Task: estimate the r²SCAN result for a GaZnTlO$_4$(10-14) slab in R3m, no. 160.
Answer: surface energy 1.01 J/m²

Q: What does HSE06, on the structure from r2SCAN+U, of the electrons alone, at long wavelengths give for GdFeO3-type VYO$_3$?
A: The birefringence is 0.042.